{"formula": "wurtzite gallium mononitride", "sg": "P6₃mc", "case": "Al–Li defect pair (Al_{Ga}–Li_{Ga}), charge -1, spin 1/2, about C1 symmetry, nucleus: N with 3 Ga at 1.94 Å, with the most spin", "xc": "r2SCAN on HSE06 geometries", "CQ(¹⁴N) [MHz]": 3.60, "∫(ρ↑ − ρ↓) dV over the atom's Voronoi cell [electrons]": 0.712}
{"formula": "reaction Al(dmap)Cl2* → Al(dmap)Cl* + Cl* on Al-terminated NiAl(100)", "case": "dmap: 1-dimethylamino-2-propoxide", "xc": "rev-vdW-DF2", "breaking Al-Cl bond distance at the TS [Å]": 3.04, "TS imaginary mode frequency with a frozen slab (absolute value) [cm⁻¹]": 48, "net charge on the adsorbate at the saddle point (Bader partitioning) [e]": -1.60, "change in forward activation energy on including zero-point energy [eV]": 0.00}
{"formula": "silanol-terminated SiO₂ (α-cristobalite, (101) face) with 4.9 single ≡Si–OH sites per nm²", "case": "N atom (in a molecule with no bond to the surface; bonded to C and Mo; one of 2 alike) of intact adsorbed Mo(NtBu)2(NMe2)2, adsorption density 0.61 nm⁻²", "xc": "r2SCAN on r2SCAN+rVV10 geometries", "Q_Bader of N (ground state) [e]": -1.16, "Bader charge of N with the core hole (hole charge included) [e]": -1.08, "core-hole-induced increase in the adsorbate's Bader electron count (overestimates CT)": 0.07}
{"formula": "unpassivated monoclinic WO₃(001) surface", "case": "reaction NH3 → NH2* + H* (dissociative adsorption), 1.08 nm² surface cell", "xc": "transition-state theory on r2SCAN+rVV10", "remark": "this method missed its lab check on barriers; the saddle may be that of another motion", "log10 of the number of barrier crossings per second per free site from the gas at 1 Torr, 400 °C": -1.3, "log10(k/s⁻¹) from the adsorbed state at 100 °C": -12.6, "log10(k/s⁻¹) from the adsorbed state at 200 °C": -7.1, "log10(k/s⁻¹) from the adsorbed state at 300 °C": -3.6, "log10(k/s⁻¹) from the adsorbed state at 400 °C": -1.1}
{"formula": "ferroelectric Pca2_1 ZrO₂(001) film sandwiched between Ti-terminated TiN(111) electrodes under short-circuit conditions", "case": "8 cation planes thick, rock-salt TiN strained to fit the film, abrupt single-domain model, polarization counted from cubic fluorite, with 1/2 H added for each outermost cation at its top interface, polarized toward the top interface", "xc": "r2SCAN+rVV10", "remark": "not checked against measurements", "ratio of the out-of-plane polarization in the middle of the film to that of the bulk [%]": 93}
{"formula": "α-Al₂O₃ (0001), clean surface", "case": "reaction AlCl3* + DME(g) → AlCl3(DME)* (DME = 1,2-dimethoxyethane) at a top Al atom (originally bonded to 3 O), 1.37 nm² surface cell", "xc": "r2SCAN+rVV10", "remark": "not checked against measurements; a state may be metastable", "reaction energy for uptake of the ligand [eV]": 0.58}
{"formula": "amorphous InGaZnO4 with 6.9 OH per nm²", "case": "band of the antisymmetric Zn-O stretch of O bonded to Al and two Zn (mixed with the skeletal bend at Al bonded to two Cl and two O; one mode per cell) at the reacting site before the step O-H* + O-AlCl2* → (O)2AlCl* + HCl (earlier: AlCl3 monomer binds at O-H and loses Cl as HCl), 1.2 nm² cell", "xc": "PBEsol", "remark": "not checked against measurements; one small patch, and a learned potential made the glass; other bonds also changed, which the equation doesn't show", "infrared band strength per cell for out-of-plane polarisation [km/mol]": 4.1}
{"formula": "Al", "sg": "Fm-3m", "case": "Ti migration by the vacancy mechanism, on Al's site, paired with a vacancy of Al", "xc": "r²SCAN", "remark": "this method missed its lab check on differences between solutes", "Q with thermal equilibrium vacancies [eV]": 2.35, "Ea for diffusion at constant cv [eV]": 1.61}
{"formula": "AlN in non-crystalline form", "case": "reaction Al-N + CH3OH → Al-OCH3 + H-N of one molecule with one Al-N bond, at one 1.86 Å bond picked for a low transition state, with the attacked Al bonded to 4 N, and the leaving N to 4 Al at angles of 86°, 107° and 162° to the bond, in the product", "xc": "r2SCAN+rVV10", "remark": "a learned potential made the glass; other bonds change too; the molecule falls apart with no barrier; the attacked bond doesn't fully break", "Bader charge on Al at the site of attack [e]": 2.43, "Bader charge q(N) of the leaving atom [e]": -2.12, "partial charge (Bader) on the molecule's O [e]": -1.43, "partial charge (Bader) on the transferred H [e]": 0.42}
{"formula": "non-crystalline In-Zn oxide of metal composition In:Zn = 1:1", "case": "Zn atom (with a share of the trapped electrons; neighbours O at 1.93, 2.03 and 2.15 Å; nearest metal In at 2.60 Å; 1.76 Å from the defect) at an O vacancy (charge 0; the missing O was bonded to 1 In and 2 Zn; nearest metals In at 1.2 Å, Zn at 1.8 Å, Zn at 1.8 Å, In at 3.4 Å and Zn at 3.5 Å)", "xc": "HSE06 on r2SCAN geometries", "remark": "such values missed their lab check; a learned potential made the glass", "C_Q(⁶⁷Zn) [MHz]": -22.2, "EFG asymmetry parameter η": 0.77}
{"formula": "cubic Sc2O3", "sg": "Ia-3", "case": "F on O's site next to interstitial H, charge 0, C1 symmetry, local vibrational mode: the 2nd highest of 3", "xc": "PBEsol at r2SCAN's lattice", "harmonic wavenumber for a supercell of 80 lattice sites with single-k-point sampling [cm⁻¹]": 1215}
{"formula": "(100)-oriented Si slab with a 2×1 reconstruction and every dimer atom singly terminated by Br", "case": "one impact of a neutral 25 eV Cl atom, normal-incidence trajectory, lateral offset 0.93 Å from Br (2.1 Å above top) and 0.70 Å from Si (at top), T = 0 K, depths from the top host atom (positive into the slab)", "xc": "r2SCAN molecular dynamics", "remark": "one trajectory, not a mean", "depth coordinate of the projectile at time 0.8 fs [Å]": -5.86, "depth coordinate of the projectile at time 6.1 fs [Å]": -5.23, "depth coordinate of the projectile at time 11.5 fs [Å]": -4.60, "depth coordinate of the projectile at time 16.9 fs [Å]": -3.97, "depth coordinate of the projectile at time 22.7 fs [Å]": -3.35, "depth coordinate of the projectile at time 25.8 fs [Å]": -3.11}
{"formula": "MoOCl₃* → MoCl₃* + O* on Mo(110) already carrying 10.7 × 10¹⁴ Si adatoms/cm²", "case": "surface cell area 1.12 nm²", "xc": "optB88-vdW//rev-vdW-DF2", "remark": "the same calculation in rev-vdW-DF2 missed its lab check on clean surfaces' barriers; the surface itself rearranges; only an estimate, as no saddle converged", "reaction barrier measured from the adsorbed reactant [eV]": 0.19, "Ea,app (from the gas-phase reactant) [eV]": -2.20, "transition-state energy relative to that on the clean surface, both referenced to the gas phase [eV]": 2.55}
{"formula": "Ruddlesden-Popper phase Ba₄Hf₃O₁₀", "case": "(001) film strained biaxially by -2%, Cmce symmetry", "xc": "r2SCAN+rVV10", "remark": "not checked against measurements", "strain energy relative to the unstrained cell [meV per formula unit]": 234.9, "mean in-plane stress (positive for tension) [GPa]": -7.2}
{"formula": "hydroxylated m-HfO₂(-111) surface (OH coverage: 2.3 nm⁻² terminal, 2.3 nm⁻² bridging)", "case": "band of the torsion of OH bonded to Hf (mixed with the motion of the slab's own bonds; one mode per cell) at the reacting site before the step O-H* + Si2Cl6 → O-Si(SiCl3)Cl2* + HCl (SiCl3 = trichlorosilyl), cell area 1.3 nm²", "xc": "rev-vdW-DF2", "remark": "such values missed their lab check in r2SCAN+rVV10; less sure, as it couples to atoms that were held", "band position (harmonic approximation) [cm⁻¹]": 544}
{"formula": "β-phase Si₃N₄ (0001) surface with areal densities of 6.0 NH₂/nm² and 6.0 NH/nm²", "case": "band of the Si-N stretch of NH2 bonded to Si (mixed with the motion of the slab's own bonds; the lower in wavenumber of 2 such; one mode per cell) at the reacting site after the step N-H* + Hf(NEtMe)4 → N-Hf(NEtMe)3* + HNEtMe, cell area 1.5 nm²", "xc": "PBEsol", "remark": "such values missed their lab check in r2SCAN+rVV10; the product may have lower forms; less sure, as it couples to atoms that were held", "band position (harmonic approximation) [cm⁻¹]": 792}